DFT results

SiO2 (amorphous), reaction Si-O + CH3OH → Si-OCH3 + H-O of one molecule with one Si-O bond, at one 1.63 Å bond picked for a low transition state, with the attacked Si bonded to 4 O, and the leaving O to 2 Si at an angle of 125° to the bond / r2SCAN+rVV10 (remark: barely checked against measurements; a learned potential made the glass; probably about 0.2 eV too low, to judge by coupled cluster on molecules) / saddle-point energy (isolated molecule + pristine glass taken as zero) 0.24 eV / E_TS − E(lowest state of the molecule beside the bond) 0.49 eV
Mo(110) (clean surface), reaction MoO2Cl2 → MoO2Cl* + Cl* at a full inhibitor layer of (diethylamino)trimethylsilane (bound by SiMe3(NEt2) → C4H10N* + SiC3H9*; 1.3 per nm²), 1.54 nm² cell / r2SCAN+rVV10 (remark: not checked against measurements; a lower path may exist; the inhibitors move aside, over an unknown barrier; the top may be a constrained point on the way into the layer) / E_TS − E(separated reactants) -0.64 eV
Si(100)-(2×1), with one OH and one H on each dimer, and every OH on the same side of the row, reaction O-[C3H9Si]* + Ru(EtCp)2 → O-Ru(EtCp)* + [C3H9Si]EtCp (Ru(EtCp)2 = bis(ethylcyclopentadienyl)ruthenium) at a full inhibitor layer of (dimethylamino)trimethylsilane (bound by SiMe3(NMe2) + H* → SiC3H9* + C2H7N; 3.4 per nm²), 1.18 nm² cell / rev-vdW-DF2//r2SCAN+rVV10 (remark: not checked against measurements; from a constrained structure, not a true saddle) / E_TS − E(separated reactants) 6.05 eV
amorphous Al2O3 with 7.2 OH per nm², reaction O-[C3H9Si]* + Ru(EtCp)2 → O-Ru(EtCp)* + [C3H9Si]EtCp (Ru(EtCp)2 = bis(ethylcyclopentadienyl)ruthenium) at a full inhibitor layer of (dimethylamino)trimethylsilane (bound by SiMe3(NMe2) + H* → SiC3H9* + C2H7N; 2.7 per nm²), less one molecule per cell,, 1.11 nm² cell / optB88-vdW//r2SCAN+rVV10 (remark: not checked against measurements; one patch of a glass that a learned potential made; the slab has a lower form) / E_TS − E(separated reactants) 2.26 eV / activation energy E_a referenced to the adsorbed state 3.48 eV / final-state energy with products adsorbed, relative to reactants at infinite separation 1.94 eV / E(separated products) − E(separated reactants) 3.16 eV
bare W(110), reaction [C2H6N]* + HfCpCl3 → Cl* + [C2H6N]Hf(C5H5)Cl2 (HfCpCl3 = trichloro(cyclopentadienyl)hafnium) at a full inhibitor layer of bis(dimethylamino)dimethylsilane (bound by SiMe2(NMe2)2 → SiC4H12N* + C2H6N*; 1.3 per nm²), 1.48 nm² cell / r2SCAN+rVV10 (remark: not checked against measurements; a higher saddle may lie on the way; from a constrained structure, not a true saddle; the top may be a constrained point on the way into the layer) / E_TS − E(separated reactants) 1.43 eV
Cu2O(100) slab with 5.6 bridge-bonded OH per nm² (native Cu oxide model), reaction [C4H9O3P]H* + Hf(NMe2)4 → [C4H9O3P]Hf(NMe2)3* + HNMe2 (Hf(NMe2)4 = tetrakis(dimethylamido)hafnium) at a full inhibitor layer of butylphosphonic acid (bound by BuPO3H2 + OH* → PC4H10O3* + H2O; 5.6 per nm²), 1.43 nm² cell / rev-vdW-DF2//r2SCAN+rVV10 (remark: not checked against measurements; from a constrained structure, not a true saddle) / E_TS − E(separated reactants) 5.21 eV / activation energy E_a referenced to the adsorbed state 5.70 eV
Ru(0001) (clean surface), reaction RuO4 → RuO3* + O* at a full inhibitor layer of benzotriazole (bound by benzotriazole → C6H5N3*; 1.9 per nm²), less one molecule per cell,, 1.57 nm² cell / optB88-vdW//r2SCAN+rVV10 (remark: not checked against measurements; from a constrained structure, not a true saddle) / E_TS − E(separated reactants) -4.56 eV / ΔE_TS = E_TS(with inhibitor) − E_TS(without inhibitor), best site on each surface 0.00 eV
Cu(111) (clean surface), reaction Hf(NEtMe)4 → C12H31HfN4* + H* (by C-H scission; Hf(NEtMe)4 = tetrakis(ethylmethylamido)hafnium) at a full inhibitor layer of ethanol (bound by EtOH → C2H5O* + ½ H2; 4.7 per nm²), 1.48 nm² cell / rev-vdW-DF2//r2SCAN+rVV10 (remark: not checked against measurements; an unconfirmed saddle; the inhibitors move aside, over an unknown barrier) / E_TS − E(separated reactants) 1.15 eV / activation energy E_a referenced to the adsorbed state 1.78 eV / ΔE_TS = E_TS(with inhibitor) − E_TS(without inhibitor), best site on each surface 1.90 eV